Ti2AlN [P63/mmc, No. 194], Ag_Ti | DFT (r2SCAN) | q_Bader(Ag) -1.04 e | Ag magnetic moment 0 Bohr magnetons | Ω_rel 5.3 Å3 | minimum Ag-Al distance 2.54 angstrom | minimum Ag-N distance 2.58 angstrom | minimum Ag-Ti distance 3.03 angstrom
antiferrodistortive SrTiO3, Ru_Ti, net spin moment: 2 μB for charge +2, 3 μB for charge +1 | hybrid DFT (HSE06) (remark: the carrier changes its orbital on the way; depends on the cell's size; may include a distortion of the host itself; from an extrapolated curve; such barriers missed their lab check, and real ones can be far lower) | classical hole capture barrier at charge +1 from the configuration coordinate diagram 0.04 eV
MoP [P-6m2], interstitial F, under 1 bar of F2, if no compound forms | PBEsol on rescaled r²SCAN geometries (remark: not checked against measurements) | log10 of the equilibrium concentration of dissolved F in atoms per host atom at 100 °C -20.6 | log10 of the equilibrium concentration of dissolved F in atoms per host atom at 400 °C -13.6 | log10 of the equilibrium concentration of dissolved F in atoms per host atom at 800 °C -10.3
bilayer of PtSSe (Se-Pt-S from the bottom) on H-MoTe2 midway between AbA BaC and AbA CbA stacking, sites labeled bottom to top, uppercase for anions and lowercase for cations, strained to the same lattice parameter | DFT (LDA) (remark: not checked against measurements) | ΔE_tot w.r.t. AbA BaC stacking 35.12 meV per unit cell | distance from the top atomic plane of the lower layer to the bottom atomic plane of the upper layer 3.291 angstrom | electrostatic potential difference (vacuum above minus vacuum below) -823.8 mV
amorphous form of Ga2O3, O atom (bonded to 3 Ga; to 4 Ga without the defect; 3.62 Å from the defect) at an O vacancy (charge +2; the missing O was bonded to 2 Ga; nearest metals Ga at 2.5 Å, Ga at 2.9 Å, Ga at 3.2 Å, Ga at 3.4 Å and Ga at 3.6 Å) | DFT (r2SCAN) (remark: such values missed their lab check; a learned potential made the glass; includes a lasting rearrangement of the glass) | ¹⁷O quadrupolar coupling constant C_Q 6.45 MHz | asymmetry parameter η of the electric field gradient tensor 0.36
F⁻-induced rupture of the Si–Si bond in the model silicon cluster Si(SiH3)3-SiH3 in water with NH4⁺ present, explicit solvation by 3 extra waters, 1 molar etchant in preassociated form, direct channel, not via an adduct | B3LYP-D4/C-PCM (remark: this method missed its lab check) | free-energy increase ΔG at 25 °C between the two states identified by ωB97M-V as setting the barrier 148.6 kJ/mol
Os2Al3 [I4/mmm, No. 139], freestanding 0.67 nm (101) film, 11-layer slab, Al-terminated on both sides, outermost Al–Al interlayer spacing 0.59 Å before relaxation, transport along [010] at 300 K | PBEsol + non-self-consistent spin-orbit coupling on rescaled r²SCAN geometries (remark: not checked against measurements) | ballistic electrical conductance per unit width with a rigid -0.2 eV shift of the Fermi level 3.96 G₀/nm | ballistic electrical conductance per unit width with a rigid -0.1 eV shift of the Fermi level 5.05 G₀/nm | ballistic electrical conductance per unit width with a rigid +0.1 eV shift of the Fermi level 4.23 G₀/nm | ballistic electrical conductance per unit width with a rigid +0.2 eV shift of the Fermi level 4.06 G₀/nm
InGaZnO4 [P2/m, No. 10], N_i, Ga and Zn ordered in rows, charge 0, spin 1/2, about Cs symmetry, nucleus: O with 1 N at 1.34 Å and 2 In at 2.15 Å, 1.34 Å from the atom with the most spin | hybrid DFT (HSE06) | isotropic ¹⁷O hyperfine constant A_iso -17.5 MHz | anisotropic ¹⁷O hyperfine coupling constant b (A∥ = a + 2b) -34.6 MHz | local spin population from Voronoi analysis 0.185 electrons | net s-electron spin within the atom's projector augmented-wave sphere 0.003 electrons | atomic p spin population ρp (PAW sphere) 0.147 electrons